{"formula": "rock-salt InN", "sg": "Fm-3m", "case": "on the lattice of ScN", "xc": "DFT-PBE", "ν_H": 0.293, "polycrystalline longitudinal sound velocity [km/s]": 7.199, "shear sound speed (polycrystalline) [km/s]": 3.893, "θ_D^el [K]": 573.2, "experiment": "unstrained InN (P63mc): Debye temperature 674 K (300 K)"}
{"formula": "PbPS3", "case": "two-dimensional (2D) nanosheet, on the lattice of SnPS3", "xc": "DFT-PBE", "average nearest-neighbor distance [Å]": 2.238, "geometric thickness (center to center of the outermost atoms) [Å]": 3.430, "mean Pb-site bond distance (CN = 6) [Å]": 3.022}
{"formula": "ScTl3C3", "sg": "P63/mmc", "xc": "PET-OMat-S (machine-learned potential)", "lowest Γ-point phonon frequency excluding acoustic modes (imaginary reported as negative) [1/cm]": -160.2}
{"formula": "tetragonal ordered In0.5Al0.5Sb", "sg": "P-4m2, #115", "case": "at 8 GPa", "xc": "DFT-PBEsol", "remark": "without LO-TO splitting", "highest optical phonon frequency at Γ [1/cm]": 353}